At the r²SCAN+rVV10 with dielectric-dependent hybrid r²SCAN band edges level, I-42d ZnSnAs2(100) on P-4m2 AlInAs2(001) [zincblende (100)], fit 3 (remark: not checked against measurements) shows a valence offset (film less substrate) of 0.44 eV and a conduction offset (film less substrate) of -0.53 eV.
According to r²SCAN+rVV10 with HSE06 band edges, Y$_3$TaO$_7$(110)/cubic GeTe(111) has a valence offset (film less substrate) of -3.84 eV and a conduction offset (film less substrate) of 0.94 eV.
At the r²SCAN+rVV10 level, P-1 Te3SeO8(001) on P-4m2 InGaAs2(100) [zincblende (110)] shows a work of separation of 0.21 J/m², a shortest distance across of 2.42 Å and an interface dipole of -0.47 eV.
At the HSE06 with r²SCAN's spin-orbit shift level, a Mo$_{0.25}$W$_{0.75}$Te$_2$/PtTeSe heterobilayer shows a calculated lower sheet's gap of 1.131 eV and a calculated upper sheet's gap of 1.223 eV.
At the r²SCAN level, the WIr$_3$/Ge(111) interface shows an interface energy of 0.92 J/m².
At the r²SCAN+rVV10 level, Au(001) on Nb$_2$O$_5$(110) shows a spacing of 2.26 Å.
At the r²SCAN+rVV10 level, Hf(0001) on a HgCdTe$_2$(001) [zincblende (100)] substrate (remark: this method failed a lab check: work of separation) shows a work of separation of 2.12 J/m².
According to r²SCAN with HSE06 band edges, WN on Ga2AsP(110) (remark: this method failed its lab check) has an electron barrier of 1.55 eV and a hole barrier of 0.25 eV.
At the r²SCAN+rVV10 level, MnAl(001) on a LaRh(010) substrate shows a work of separation of 2.93 J/m², a shortest distance across of 2.48 Å and a contact potential of 1.37 eV.
At the r²SCAN+rVV10 with HSE06 band edges level, P-4m2 CdZnTe2(112) [zincblende (110)] on P-3m1 ZrS2(0001) shows a valence offset (film less substrate) of 1.34 eV and a conduction offset (film less substrate) of 1.20 eV.
At the r²SCAN+rVV10 with HSE06 band edges level, Ir(111) on MgCO$_3$(10−14) shows an electron barrier of 3.44 eV.
At the r²SCAN+rVV10 with HSE06 band edges level, InP(110)/hexagonal BN(0001) shows a valence offset (film less substrate) of 1.23 eV and a conduction offset (film less substrate) of -2.91 eV.
At the r²SCAN level, the amorphous BLaO$_3$/GaSb interface (remark: a learned potential made the glass; this method failed its lab check) shows an insulator density of 4.724 g/cm³ and an insulator's optical permittivity of 3.303.
At the r²SCAN+rVV10 level, GaS(0001) on a CaMg$_2$N$_2$(0001) substrate shows a work of separation of 0.50 J/m², a shortest distance across of 2.73 Å and an interface dipole of 0.63 eV.
According to HSE, P_Si at the graded SiO$_2$/Si(001) interface (1.69×10¹⁴ per cm²) (remark: energies inside the oxide are probably several eV too high; an idealized interface; this method failed its lab check) has an energy relative to the main interface site (in place of Si, in the interior of Si) of 0.16 eV, an energy relative to the main interface site (in place of Si, in the second atomic layer of Si) of 0.00 eV and an energy relative to the main interface site (in place of Si, in the interior of SiO2) of 4.64 eV.
At the HSE06 with r²SCAN's spin-orbit shift level, GaSe on WSeTe shows a calculated lower sheet's gap of 1.493 eV and a calculated upper sheet's gap of 2.983 eV.